[HSE06 hybrid DFT] β-WP2, Sc(W) center, 1 in 12: energy of substitution = -0.7 eV
[DFT-LDA] ZnGeO3 ilmenite, Au(Zn) center, 1 in 8 (remark: doubtful: it includes the strain energy of another functional's geometry): energy of substitution = 5.3 eV
[r²SCAN+SOC] hexagonal Ag2In [P-6m2], Zn(In) center (site 1 of 3), 1 in 16 (remark: doubtful: it includes the strain energy of another functional's geometry): energy of substitution = -0.1 eV
[DFT-LDA] monoclinic Ga5AlNP5 [Pm], Zn(Ga) center (site 4 of 5), 1 in 10 (remark: doubtful: it includes the strain energy of another functional's geometry): energy of substitution = 0.9 eV
[MACE-MPA-0 (machine-learned potential)] tetragonal MgTaN2 [I4_1/amd], C(N) center, 1 in 16: energy of substitution = 1.8 eV
[BLYP] orthorhombic TlPbBr3 [Cmcm], S(Br) center (2-fold site), 1 in 18 (remark: doubtful: it includes the strain energy of another functional's geometry): energy of substitution = 2.4 eV
[DFT-LDA] tetragonal Ba2TaRuO6 [P4/mmm], N(O) center (next to 2 Ta), 1 in 24 (remark: doubtful: it includes the strain energy of another functional's geometry): energy of substitution = 3.2 eV
[PET-MAD-S 1.6 (machine-learned potential)] tetragonal TiVMo6 [P4/mmm], Nb(V) center, 1 in 4: energy of substitution = 0.2 eV
[HSE06 hybrid DFT] tetragonal Ti3Pd5 [P4/mmm], W(Pd) center (next to 5 Pd and 5 Ti), 1 in 20 (remark: doubtful: it includes the strain energy of another functional's geometry): energy of substitution = 3.6 eV
[PET-OMAD-S (machine-learned potential)] trigonal Y2ZrRh3 [P-3m1], Sr(Y) center, 1 in 12: energy of substitution = 1.5 eV
[HSE06 hybrid DFT] monoclinic Ti3Ni2Si4 [C2/m], Co(Ni) center, 1 in 8: energy of substitution = 0.8 eV
[PET-MAD-S 1.6 (machine-learned potential)] trigonal TaSi2 [P3_212], Ir(Si) center, 1 in 18: energy of substitution = 0.8 eV